DFT results

| Crystal | Space group | System | Functional | Remark | Result |
|---|---|---|---|---|---|
| wurtzite BeO | P63mc | interstitial chromium diffusion, path: the lowest for long-range travel within one plane, charge +3 | HSE06 | a rival form or path lies close; not checked against measurements | migration volume (positive if pressure raises the barrier) -0.8 Å³ |
| Ag | - | vacancy-mediated indium diffusion on the silver sublattice, path: the lowest for long-range travel | PBEsol | a rival form or path lies close; this method missed its lab check | migration volume (positive if pressure raises the barrier) 2.9 Å³; lowest slope of migration energy vs. tensile biaxial strain in the (111) plane among hop orientations -29 meV/%; strain derivative of the migration barrier for biaxial strain in the (111) plane (tensile positive), maximum over orientations -18 meV/%; lowest (signed) strain coefficient of the migration energy among orientations, under uniaxial tension along [100] -58 meV/%; upper limit over orientations of the slope of hopping barrier versus tensile strain, uniaxial loading along [100] 25 meV/% |